{"compound": "α-cristobalite SiO2(101) with 4.9 single silanols per nm²", "system": "reaction O-As(NMe2)2* + H2O → O-As(NMe2)(OH)* + HNMe2 (co-reactant's ligand exchange; following O-H* + As(NMe2)3 → O-As(NMe2)2* + HNMe2; the grafted As is bonded to one O of the surface), 1.63 nm² cell", "method": "transition-state theory on HSE06-D3(BJ)//r²SCAN+rVV10 with a CCSD(T) cluster correction", "remark": "r2SCAN+rVV10 missed its lab check on barriers", "log10 of the rate constant of crossing the barrier in s⁻¹ (from the adsorbed state, 300 °C)": 1.0, "log10 of the rate constant of crossing the barrier in s⁻¹ (from the adsorbed state, 400 °C)": 2.7}